Simulation summary

Compound & Space group & System & Functional & Remark & Result \\
\hline
ordered Sr$_{0.5}$Ca$_{0.5}$O & #166 & uniaxial strain ∥ [0001]: +2.4% & GGA-PBE & - & mean transverse strain ε$_{trans}$ -0.504 % \\
Au1 Ni7 & #123 & under biaxial strain of -3% in the (001) plane & GGA-PBE & - & a 5.003 angstrom; c-axis length 3.689 angstrom; crystallographic density D$_{x}$ 10.93 g/cm3; mean nearest-neighbour distance 2.452 angstrom; shortest bond length from Ni to its first coordination sphere 2.402 angstrom; largest Ni–ligand distance in the first coordination shell 2.605 angstrom \\
Hf1 Sr1 Te6 & - & nanosheet, in-plane ε$_{xx}$ = ε$_{yy}$ = +2% & revPBE & doubtful & work function Φ 5.06 eV \\
Hf1 Nb1 O8 V2 & #10 & - & revPBE & doubtful: it includes the strain energy of another functional's geometry & enthalpy of formation -2.51 eV per atom \\